| compound | space group | case | theory | remark | result |
|---|---|---|---|---|---|
| triclinic C6H8Cl6Cu2N4 | P-1 | -1.6% biaxial strain parallel to (001) | rVV10 | not the ground state | calculated band-gap energy 0.24 eV |
| monoclinic Cs2HgTe2 | C2/m | - | PBEsol | - | directional harmonic mean hole mass ⟨1/mh*⟩⁻¹ 0.640 m₀ |
| In5GaP6 | P3m1 | - | PBEsol | - | directional harmonic mean hole mass ⟨1/mh*⟩⁻¹ 0.149 m₀ |
| rhombohedral VMn3Te8 | R-3m | - | r2SCAN+rVV10 | - | heat of formation -0.42 eV per atom |